Simulation summary

At the DFT-r2SCAN level, B2 SrO (at 10 GPa) shows an electron band mass of 0.48 mₑ. Experiment gives SrO (Fm-3m) at ambient pressure an electron mass of 0.77 m_e (polaron, Hall mobility).
According to DFT-PBEsol, ZnHgMg2Se3S in Cm has an electron band mass of 0.13 mₑ.
At the mBJ level, pyrite-type SiN2 (+1.2% biaxial strain in the (001) plane) shows an electron band mass of 0.61 mₑ.
At the DFT-PBEsol level, Sc2PAlO6 in R3 (remark: doubtful) shows an electron band mass of 3.14 mₑ.
According to TM, Ti2N2O in P-3m1 has an electron band mass of 0.72 mₑ.
According to DFT-PBEsol, InAl2P3 in C2/m (at 1.5 GPa) (remark: doubtful) has an electron band mass of 0.21 mₑ.
According to rVV10, C13H10P4O5 in C2 has an electron band mass of 2.68 mₑ.
According to SCAN+rVV10, Ti2Al2O7 in C2/m has an electron band mass of 1.66 mₑ.
According to DFT-PBEsol, Ag2SrSiS3Se in P1 has an electron band mass of 0.24 mₑ.
At the DFT-PBEsol level, Li2CN2 in I4/mmm (+1% biaxial strain in the (001) plane) shows an electron band mass of 0.76 mₑ.
At the DFT (LDA) level, C18H12N4 in P-1 (at 0.5 GPa) shows an electron band mass of 1.36 mₑ.
According to DFT-PBEsol, CuThNO in P4/nmm (remark: doubtful: the gap is so narrow that the bands may be inverted) has an electron band mass of 0.22 mₑ.